Q: What does PBEsol give for 8H-ZnS (biaxially strained by -4.5% in the (0001) plane)?
A: The static dielectric constant is 8.5.
When ZnS (sphalerite, F-43m) is measured, the static permittivity is 8.32 (single crystal, clamped (constant strain)).

Q: What does r2SCAN give for hexagonal KSrCO3F in P-6m2 (ε_[0001] = -0.75%, uniaxial)?
A: The static dielectric constant is 12.7.

Q: What does PBE give for hexagonal SnSiC2 in P63mc (ε_[0001] = -1.5%, uniaxial)?
A: The static dielectric constant is 12.1.

Task: estimate the r2SCAN result for rhombohedral TiSiC2 in R3m (biaxially strained by +1% in the (0001) plane).
Answer: static dielectric constant 18.0

Task: estimate the r2SCAN result for magnesite (MgCO3) in R-3c.
Answer: static dielectric constant 6.5
In experiments on MgCO3 (R-3c), the static permittivity is 8.1 (298 K).

Q: What does PBEsol give for monoclinic SnGeO4 in P2/c (biaxially strained by -2.4% in the (100) plane)?
A: The static dielectric constant is 14.2.

Task: estimate the PBE result for rhombohedral LiNaClBr in R3m (biaxially strained by -3% in the (0001) plane).
Answer: static dielectric constant 9.9

Q: What does PBE give for trigonal Al2AsP in P3m1?
A: The static dielectric constant is 11.0.

Task: estimate the PBEsol result for tetragonal ScGa2AlN4 in P-42m (at p = 4 GPa).
Answer: static dielectric constant 10.6

Q: What does PBEsol give for hexagonal InGaO3 in P63/mmc (at p = 1.5 GPa)?
A: The static dielectric constant is 12.3.

Task: estimate the PBE result for rhombohedral ScBiAl2O6 in R3 (ε_[0001] = -1.6%, uniaxial).
Answer: static dielectric constant 29.6

Q: What does PBEsol give for trigonal AlYO3 in P3m1 (biaxially strained by +1% in the (0001) plane)?
A: The static dielectric constant is 14.4.
Experimentally, unstrained AlYO3 (Pnma) has a static permittivity of 15.7 (at microwave frequency).

Q: What does PBE+D3(BJ) give for ZnSiN2 in R3m (at 6 GPa) (remark: doubtful)?
A: The static dielectric constant is 10.2.

Task: estimate the PBEsol result for vacancy-ordered double perovskite Cs2TeCl6 (biaxially strained by +2% in the (001) plane).
Answer: static dielectric constant 7.7

Task: estimate the PBEsol result for rhombohedral CoAlO3 in R-3 (at p = 9 GPa) (remark: doubtful).
Answer: static dielectric constant 11.9

Q: What does r2SCAN give for trigonal In3ScAl2N6 in P31m?
A: The static dielectric constant is 10.9.